Computed values

When a surface Mo atom (bonded to 2 O and 10 Mo, and to O of the adsorbate; 1.1 Å below the adsorbate-free surface's top heavy atom) beside intact adsorbed W(CO)6 on O(2×1)/Mo(110) with threefold-hollow adsorption at θ_O = 0.5 (coverage 0.89 × 10¹⁴ cm⁻²) is calculated with r2SCAN ΔSCF on r2SCAN+rVV10 geometries (remark: its lab check passed, but had no case like this; at best metastable, as a reacted form is lower), the Mo 3d5/2 core-electron binding energy (CEBE) from E_F on a scale anchored to one measured line is 228.30 eV, the Mo 3d5/2 BE shift from the substrate signal is 0.40 eV, the ΔBE_initial(Mo 3d5/2) vs. substrate peak is 0.46 eV and the Mo 3d5/2 final-state shift vs. the substrate line is -0.06 eV.